DFT results

Within r2SCAN, MnPtZn₄ (Cmmm) is found to have a Mn 3d PDOS per atom integrated over occupied states of 5.7, a centre of gravity of the occupied Mn 3d states with respect to the Fermi energy of -3.36 eV, a Pt 5d PDOS per atom integrated over occupied states of 9.3, a centre of gravity of the occupied Pt 5d states with respect to the Fermi energy of -3.88 eV, a Zn 3d PDOS per atom integrated over occupied states of 10 and a centre of gravity of the occupied Zn 3d states with respect to the Fermi energy of -7.91 eV.

C₆H₄Cl₂N₂O₂ (P2₁/c) was studied in r2SCAN+rVV10, where its mean Bader basin volume V_Bader of C equals 9.0 Å^3, its mean Bader basin volume V_Bader of H equals 3.9 Å^3, its mean Bader basin volume V_Bader of O equals 15.7 Å^3, its mean Bader basin volume V_Bader of N equals 12.0 Å^3 and its mean Bader basin volume V_Bader of Cl equals 29.4 Å^3.

Within r2SCAN, Ti₈CN₄ (P4̄m2) is found to have an energy width ΔE of the hyperbolic window of 0.00 eV and an avg. Im ε_inter for λ from 800 to 2500 nm of 39.

LaFeAl₃ (Pm3̄m) was studied in r2SCAN, where its maximum local spin magnetic moment μ_spin within a sphere equals 1.08 μB.